{"compound": "β-Si3N4", "system": "Y atom occupying a Si lattice site, charge 0, spin 1/2, about Cs symmetry, nucleus: Y with 5 N at 2.08 to 2.84 Å, part of the defect, 2.17 Å from the atom with the most spin", "method": "HSE06", "net spin on the atom (in its Voronoi cell) [electrons]": -0.006, "net s spin on the atom (in its PAW sphere) [electrons]": -0.002, "net p spin on the atom (in its PAW sphere) [electrons]": 0.005, "net d spin on the atom (in its PAW sphere) [electrons]": -0.011, "net f spin on the atom (in its PAW sphere) [electrons]": 0.001}